- reaction Ru(cymene)(chd)* → Ru(cymene)* + chd* on Ru(0001) precovered with 5.0 O per nm², 1.59 nm² cell, chd: 1,3-cyclohexadiene, cymene: p-cymene: harmonic transition-state theory on r²SCAN+rVV10//rev-vdW-DF2 (remark: the same calculation in rev-vdW-DF2 missed its lab check on clean surfaces' barriers; the barrier may be too high, as the path starts above the reactants' lowest state; the path may rise further; any barrier to entering the layer is left out; only an estimate, as no saddle converged; may be too fast, as any rise to the separated fragments isn't counted) log10 of the reaction probability per collision from the gas (300 °C, if the layer doesn't block it) -1.2